Computed values

| Formula | Symmetry | Method | Result | measured |
|---|---|---|---|---|
| I2O5 | Pbcn | HSE06 hybrid DFT | calculated band gap 3.80 eV | - |
| Ga2Ca5N4 | Cmce | r2SCAN meta-GGA | largest atomic moment 0.04 μB; magnetisation 0.04 T; size of the spin polarisation at Fermi level 69 % | - |
| AlCo2LiO4 | Pc | r2SCAN+U | density 4.09 g/cm³; energy above competing phases 20 meV/atom | - |
| BaZrN2 | P4/nmm | r2SCAN, of the electrons alone, at long wavelengths | refractive index 2.603; birefringence 0.046 | - |
| HgI2O6 | P21 | r2SCAN+rVV10 | calculated least direct gap 3.14 eV | - |
| Al2CaO4 | P21 | r2SCAN, of the electrons alone, at long wavelengths | refractive index 1.665; birefringence 0.014 | Al2CaO4 (P21/c): refractive index = 1.643 (at 589 nm), size of the birefringence = 0.02 (single crystal, at 589 nm) |
| KCO | I4/mmm | r2SCAN, of the electrons alone, at long wavelengths | refractive index 1.620; birefringence 0.227 | - |
| CaF2 | Fm-3m | HSE06, of the electrons alone, at long wavelengths | birefringence 0.000; refractive index 1.451 | refractive index = 1.44 (fluorite, at 589 nm, colorless); CaF2 (Fm-3m): size of the birefringence = 0.0025 (evaporated film, from columnar microstructure, optic axis normal to film) |